Computed values

At the ωB97X-D3(BJ) level, the homogeneous gas-phase ligand metathesis W(CH3)6 + SiH3N(CH3)2 → W(N(CH3)2)(CH3)5 + SiH3CH3 shows an interatomic distance R(Si-C) of the newly created bond in the second product of 1.87 Å, a Mayer bond order of the second product's new silicon–carbon bond of 1.10 and a partial atomic charge of silicon in the second product (Hirshfeld method) of 0.31 e.

At the ωB97X-D3(BJ) level, the TS of the protolysis SiCl(CH3)2(OCH3)(g) + CH3OH(g) → SiCl(CH3)(OCH3)2(g) + CH4(g) (on the singlet potential energy surface) shows a distance between the Si and C atoms of the bond being broken of 2.16 Å, a MBO(Si–C) for the breaking bond of 0.73, a distance between the H and O atoms of the bond being broken of 1.13 Å, a MBO(H–O) for the breaking bond of 0.52, an incipient Si–O bond distance of 1.80 Å and a Mayer bond order of the incipient Si···O bond of 0.73.